LAK on r2SCAN geometries predicts that a Ga atom (bonded to 4 O at 1.81 to 1.87 Å) in amorphous InGaZnO4 of low density (5.53 g/cm³) (defect-free, quenched sample 4) (remark: such values missed their lab check; a learned potential made the glass) has a gallium-71 quadrupolar coupling C_Q of 19.2 MHz.